Computed values

Q: What does r2SCAN+rVV10 give for PbC12N4H10Cl2 (#2)?
A: The formation energy is -0.07 eV per atom.

Task: estimate the r2SCAN+rVV10 result for Ta6TeSe2 (C2/m).
Answer: formation energy -0.44 eV per atom

Q: What does r²SCAN give for RuZn2Al (#71)?
A: The formation energy is -0.36 eV per atom.

Q: What does r²SCAN give for K3BN2 (R-3c)?
A: The formation energy is -0.56 eV per atom.

Q: What does r2SCAN+U give for Rb2MoF7 (#31)?
A: The formation energy is -2.93 eV per atom.

Task: estimate the r²SCAN result for SrCuIn (#12).
Answer: formation energy -0.32 eV per atom

Q: What does r2SCAN+rVV10 give for K3YAc2Te6 (#12)?
A: The formation energy is -1.72 eV per atom.

Task: estimate the r²SCAN result for YScGe (#189).
Answer: formation energy -0.85 eV per atom